Simulation summary

lanarkite (Pb2SO5), +2% biaxial strain in the (001) plane | HSE06@PBE | theoretical band gap 4.30 eV
PdPtNi2 [P4mm] | rSCAN | net magnetic moment μ 0.53 μB per atom
TiPt2S2Se4, two-dimensional crystal, -1% uniaxial strain along a shortest lattice vector | DFT-PBE (remark: doubtful) | VBM depth below vacuum 5.45 eV
Ge5C3 [P-43m] | DFT-r2SCAN | atomic volume 14.4 Å3/atom
CaTiO3 [P4mm] | GW (G₀W₀@PBE) | theoretical band gap 4.25 eV [lab value: CaTiO3 (Pnma): band gap 3.5 eV (approximate value)]
ordered CuIn0.5Ga0.5O2 [C2/m], at 5 GPa | DFT-r2SCAN | cell parameter a 11.57 Å | b 3.080 Å | length of lattice vector c 5.395 Å | ρ 6.561 g/cc | average nearest-neighbor distance 1.881 Å | minimum distance from In to its nearest neighbors 2.133 Å
FePt2Ni [Pmmm] | PET-OMat-S (machine-learned potential) | atomic volume 13.2 Å3/atom
SrGeS3 [R3m] | PET-MAD-S 1.6 (machine-learned potential) | heat of formation -0.71 eV atom⁻¹